DFT results

formula	space group	system	method	ML force field W_adh for the interface with Zn(0001) (MLFF-optimised structure, not re-optimised by DFT) [J/m²]	wetting ratio W_ad/2γ with Zn(0001) (ML potential at its own optimized geometry, not DFT-optimized)
MoHfP	#189	partner: Zn(0001), face: (2 0 1)	a learned potential, on a structure that it relaxed and DFT didn't	2.72	2.263